DFT (r2SCAN) predicts that tetragonal Zn2Pt3W (P4/mmm) has a density of electronic states at εF of 0.40 per eV per atom.

r2SCAN+rVV10 predicts that tetragonal Bi4Pd3RhSr2 (P-4m2) has an ε1 at 633 nm of -4.9 and an ε″(633 nm) of 8.4.

r2SCAN shifted to the HSE06 gap gives orthorhombic ScMgCsF6 (Imma) a refractive index n (λ → ∞) of 1.44, an electronic dielectric constant of 2.07, an optical constant n at 589 nm of 1.45, a zero-frequency electronic birefringence Δn(0) of 0.015, an optical anisotropy Δn (589 nm) of 0.016 and an Abbe coefficient of 93.

DFT (r2SCAN) gives orthorhombic PdMg3 (Pmmn) a resistivity–mean free path product along the worst axis of 13.7 ×10⁻¹⁶ Ω m².